Simulation summary

Ba₃Ir₂O₉ in R-3c, temperature: 100, grain: 150; Boltzmann equation in r²SCAN (remark: without scattering by spins); directionally averaged lattice thermal conductivity κL at 100 K from the r2SCAN phonon BTE 6.21 W/m·K; lattice thermal conductivity along the least conductive direction at 100 K (BTE, r2SCAN) 5.74 W/m·K; lattice thermal conductivity anisotropy ratio κ_max/κ_min at 100 K (BTE, r2SCAN) 1.12; direction-averaged κL (r2SCAN, phonon BTE, 100 K, grain size 150 nm) 3.99 W/m·K
O₆SbScSr₂ in P2₁/c, temperature: 100; Boltzmann equation in r²SCAN; directionally averaged lattice thermal conductivity κL at 100 K from the r2SCAN phonon BTE 11.27 W/m·K; lattice thermal conductivity along the least conductive direction at 100 K (BTE, r2SCAN) 10.17 W/m·K; lattice thermal conductivity anisotropy ratio κ_max/κ_min at 100 K (BTE, r2SCAN) 1.25; mean ratio of phonon line width to phonon frequency at 100 K (DFT-BTE, r2SCAN) 0.60 %; fractional contribution of intermode tunnelling to κph at T = 100 K from the phonon Boltzmann equation in r2SCAN 1.30 %
BeMgTe₂ in I-42d, temperature: 100; Boltzmann equation in r²SCAN+rVV10; directionally averaged lattice thermal conductivity κL at 100 K from the r2SCAN phonon BTE 55.05 W/m·K; lattice thermal conductivity along the least conductive direction at 100 K (BTE, r2SCAN) 52.28 W/m·K; lattice thermal conductivity anisotropy ratio κ_max/κ_min at 100 K (BTE, r2SCAN) 1.08; mean ratio of phonon line width to phonon frequency at 100 K (DFT-BTE, r2SCAN) 0.07 %
F₆InSc in R-3, temperature: 100; Boltzmann equation in r²SCAN; directionally averaged lattice thermal conductivity κL at 100 K from the r2SCAN phonon BTE 11.23 W/m·K; lattice thermal conductivity along the least conductive direction at 100 K (BTE, r2SCAN) 9.43 W/m·K; lattice thermal conductivity anisotropy ratio κ_max/κ_min at 100 K (BTE, r2SCAN) 1.57; mean ratio of phonon line width to phonon frequency at 100 K (DFT-BTE, r2SCAN) 1.01 %; fractional contribution of intermode tunnelling to κph at T = 100 K from the phonon Boltzmann equation in r2SCAN 1.04 %
F₅GaMg in C222₁, temperature: 100; Boltzmann equation in r²SCAN; directionally averaged lattice thermal conductivity κL at 100 K from the r2SCAN phonon BTE 34.58 W/m·K; lattice thermal conductivity along the least conductive direction at 100 K (BTE, r2SCAN) 30.84 W/m·K; lattice thermal conductivity anisotropy ratio κ_max/κ_min at 100 K (BTE, r2SCAN) 1.32; mean ratio of phonon line width to phonon frequency at 100 K (DFT-BTE, r2SCAN) 0.34 %; fractional contribution of intermode tunnelling to κph at T = 100 K from the phonon Boltzmann equation in r2SCAN 0.20 %
Ag₂BeSe₄Sn in I-42m, temperature: 100, grain: 2; Boltzmann equation in r²SCAN+rVV10; directionally averaged lattice thermal conductivity κL at 100 K from the r2SCAN phonon BTE 3.12 W/m·K; lattice thermal conductivity along the least conductive direction at 100 K (BTE, r2SCAN) 2.31 W/m·K; lattice thermal conductivity anisotropy ratio κ_max/κ_min at 100 K (BTE, r2SCAN) 1.52; mean ratio of phonon line width to phonon frequency at 100 K (DFT-BTE, r2SCAN) 1.70 %; fractional contribution of intermode tunnelling to κph at T = 100 K from the phonon Boltzmann equation in r2SCAN 2.00 %; direction-averaged κL (r2SCAN, phonon BTE, 100 K, grain size 2 nm) 0.350 W/m·K